First-principles data

Crystal; Symmetry; Theory; Remark; Net moment [μB/atom]
orthorhombic Be5Si3Ti4; Amm2, no. 38; DFT-r2SCAN; the magnetic order is undecided; 0.11
wurtzite Ge0.5Si0.5; -; r2SCAN+rVV10; -; 0.00
GaPSe2S2; C2; r2SCAN+rVV10; -; 0.00
rhombohedral Ni3Te4; R-3m, no. 166; r2SCAN+rVV10; -; 0.00
trigonal ordered BSe0.5S0.5; P-3m1, no. 164; r2SCAN+D4; -; 0.00
trigonal Cs3O8P2Sc; P-3m1, no. 164; DFT-r2SCAN; -; 0.00
LiAsTe2; R-3; DFT-r2SCAN; -; 0.00
Ti3O2NF3; Cmmm; DFT-r2SCAN; -; 0.00
trigonal AgCu2P3S3Si3; P31m, no. 157; DFT-r2SCAN; -; 0.00
monoclinic In2Se2Te3; Cm, no. 8; r2SCAN+rVV10; -; 0.00
trigonal Ge2S2Sb2Se2Te; P-3m1, no. 164; HSE06+D3; -; 0.00
CaSnN2; R-3m; DFT-r2SCAN; -; 0.00
tetragonal ordered Sn0.375Ge0.5Si0.125; I-42m, no. 121; r2SCAN+rVV10; -; 0.00
hexagonal B6HfSc2; P6/mmm, no. 191; DFT-r2SCAN; -; 0.00
monoclinic CGaIn2; P2_1/c, no. 14; DFT-r2SCAN; -; 0.00
CoRh5V6O24; P1; r2SCAN+U; -; 0.06
rhombohedral O3RaTi; R3m, no. 160; DFT-r2SCAN; -; 0.00
cubic Os3RuSi4; Im-3m, no. 229; DFT-r2SCAN; -; 0.00
TaIrPtAu; I-4m2; DFT-r2SCAN; -; 0.00
Ge3Si; P3m1; r2SCANh; -; 0.00
tetragonal Ba2Pd; P4_2/mnm, no. 136; DFT-r2SCAN; -; 0.00
orthorhombic IrPtSe3Te; Pnma, no. 62; DFT-r2SCAN; -; 0.00
SnTaS2; P-6m2; DFT-r2SCAN; -; 0.00
orthorhombic Bi2MnO4; Imm2, no. 44; r2SCAN+U; -; 0.00